crystal; symmetry; theory; result
CuZrF6·4H2O; P21/c; r2SCAN+rVV10; magnetisation 0.060 T
Ba4InN; #63; r2SCAN+rVV10; "magnetisation 0.006 T; spin polarisation at Fermi level 74 %"